Computed values

the Ir(CH2CH)(acac) adsorbate on Ir(100) (acac: acetylacetonate) was studied in rev-vdW-DF2 (remark: this method missed its lab check), where its reaction energy to form it from solid iridium and gaseous CH4, H2O and H2 equals 5.51 eV.

Rh(cyclo[CCH2CH2CHCHCH2CH2CH])Cp adsorbed on Rh(100) was studied in RPBE//rev-vdW-DF2 (remark: the same calculation in rev-vdW-DF2 missed its lab check; an adsorbate's ring lies on the surface, and has nearly left its metal), where its energy of formation from Rh(s), CH4(g) and H2(g) equals 15.26 eV.